Compound & Space group & System & Functional & Remark & Result \\
\hline
orthorhombic Pd3Au4(010) surface & #71 & 7.9 Å thin film & r2SCAN meta-GGA & - & density of states within about 0.2 eV of the Fermi level 0.584 states/eV per atom \\
tetragonal CuInSn2(110) surface & #123 & 4.5 Å thin film & AM05 & doubtful & density of states within about 0.2 eV of the Fermi level 0.552 states/eV per atom \\
monoclinic In5N2As2Sb & #8 & V_As⁰ (site 2 of 2), pure-element reservoirs, 30-atom supercell & r2SCAN meta-GGA & doubtful: it includes the strain energy of another functional's geometry & defect formation energy 0.97 eV \\
hexagonal Ta2BP & #194 & - & PET-OMAD-S (machine-learned potential) & - & lowest optical phonon at the zone centre (negative if imaginary) 95.29 cm⁻¹ \\
rhombohedral SiGe & #146 & V_Ge⁰ (next to 4 Si), silicon-rich, 32 atoms/cell & MACE-MPA-0 (machine-learned potential) & - & defect formation energy 1.66 eV \\
Pd2Ge & P31m & Sn substituting for Pd (11-fold site), 1 in 18 & HSE06 hybrid DFT & - & substitution energy 1.83 eV \\
Na2SnI4 & Cmmm & - & HSE06 hybrid DFT & - & calculated band gap 3.03 eV \\
rhombohedral Ga4Al3P3Sb4 & #160 & Si_P (site 3 of 3), x_Si = 8.33% & GAM & - & calculated gap between filled and empty levels 0.000 eV \\
tetragonal Sc5MnCu4(110) surface & #123 & 4.5 Å thin film & r2SCAN+rVV10 & doubtful & net moment 0.28 μB/atom \\
Cr3Si-type Nb3Rh & - & Sb_Rh, 1 out of 8 & r2SCAN+SOC & - & density of states within about 0.4 eV of the Fermi level 0.832 states/eV per atom \\
trigonal MgBeZnTe3(11-20) surface & #156 & 10.6 Å thin film & DFT-LDA & - & electron affinity 3.65 eV \\
hexagonal BaTaSe3 & #194 & K_Ba, 1 out of 6 & DFT-LDA & doubtful: it includes the strain energy of another functional's geometry & substitution energy 1.79 eV \\